an N dangling bond (backed by two Si and one Ga) with added F near the interface of Si3N4 on the polar faces of Al0.25Ga0.75N, 1.4 Å into the amorphous Si3N4 from interface 1, the metal face, (0001), of Al0.25Ga0.75N against Si3N4 | HISS (remark: one site in one model; shallow levels aren't counted; a lower structure may be missing; the passivant doesn't stay bonded at the defect; the defect moves or rebonds away from this site; a nearby site is lower; a lower state of another sort isn't counted; the carrier is trapped on other atoms nearby) | stable charge state at the VBM of Al0.25Ga0.75N 1 e | q (EF at Al0.25Ga0.75N CBM) -2 e